Simulation summary

| Crystal | Symmetry | System | Method | E_form [eV] |
|---|---|---|---|---|
| hexagonal Ti4AlC3 | P63/mmc, no. 194 | V_Al^{0} center, Al-rich | r2SCAN | 3.0 |
| wolframite-type GaTaO4 | P2/c | neutral Ta vacancy, Ta-rich | r2SCAN | 15.4 |
| triclinic Ba8Bi3AsSe2 | P1, no. 1 | V_Se^{0} center, Se-rich | r2SCAN | 4.9 |
| triclinic NiGe(OH)6 | P-1, no. 2 | V_O^{0} center, O-rich | r²SCAN+U | 4.0 |
| cubic silver orthophosphate | - | V_O^{0} center, O-rich | r2SCAN | 3.3 |
| cubic Sc3Co4Al8 | Fm-3m, no. 225 | V_Co^{0} center, Co-rich | r2SCAN | -0.2 |
| tetragonal CaPbS2 | I41/amd, no. 141 | V_S^{0} center, S-rich | r²SCAN+rVV10 | 3.6 |
| triclinic Mg9PdSi10P20 | P1, no. 1 | V_Mg^{0} center, Mg-rich | r2SCAN | 4.0 |